Simulation summary

DFT (r2SCAN) predicts that a H–vacancy defect pair (H_i–Va_S) in 2H-MoS2 in P6_3/mmc, #194 (2H polytype, at the measured lattice, charge +1) (remark: such values missed their lab check, which had only other elements) has an initial-state Mo 3d binding-energy shift from the perfect crystal (mean over 3 atoms 2.2 Å from the defect's centre) of 0.61 eV, an initial-state S 2p binding-energy shift from the perfect crystal (one atom 2.9 Å from the defect's centre) of 0.41 eV, an initial-state S 2p binding-energy shift from the perfect crystal (mean over 6 atoms 3.1 Å from the defect's centre) of 0.44 eV, an initial-state S 2p binding-energy shift from the perfect crystal (mean over 3 atoms 3.8 Å from the defect's centre) of 0.15 eV, an initial-state Mo 3d binding-energy shift from the perfect crystal (mean over 2 atoms 3.8 Å from the defect's centre) of 0.42 eV and an initial-state S 2p binding-energy shift from the perfect crystal (mean over 5 atoms 4.2 Å from the defect's centre) of 0.51 eV.